Calculated properties

B3LYP-D4/C-PCM gives the intermediate in the aqueous cleavage of the Si-Cl bond of Si(SiH3)3-Cl (a cluster model of silicon after a halogen's etch) by water (helped by H3PO4) (3 further explicit waters, etchant at 1 mol/L, associative path; at this point: adduct) a Si–Cl(leaving group) distance of 2.543 Å, an interatomic distance between Si and O in the new bond of 1.935 Å and a ∠(new ligand–central atom–leaving group) of 177 deg.
ωB97X-D3(BJ) gives gaseous SiCl2(OH2) (name: aquadichlorosilicon) a Si(center)–Cl(ligand) distance of 2.134 Å, a Si-O internuclear distance of 2.103 Å, a chlorine–silicon–chlorine angle of 100 deg, a narrowest Cl–Si–O angle of 87 deg and a maximum Cl-Si-O angle of 88 deg.
ωB97X-D3(BJ) predicts that the vapor-phase conversion of AlCl3 and SiH2I2 into AlCl2I and SiH2ClI by exchange of ligands has a Si–Cl internuclear separation for the new bond in the second-listed product of 2.04 Å, a MBO of the newly formed Si–Cl bond in product 2 of 1.18 and a Hirshfeld partial charge q(Si) in the second product of 0.30 e.
ωB97X-D3(BJ) predicts that the transition state of the gas-phase reaction HfCpCl3 + Si(OCH3)(OSiH3)3 → Hf(CH3O)CpCl2 + SiCl(OSiH3)3 (singlet path; second reactant: a molecular model of a methoxy group; surface modeled: silica) (remark: another of the model's groups binds in the highest saddle, which may lie too low) has a distance between the Si and Cl atoms of the bond being made of 2.36 Å and a Mayer bond order (MBO) of the Si–Cl bond being formed of 0.64.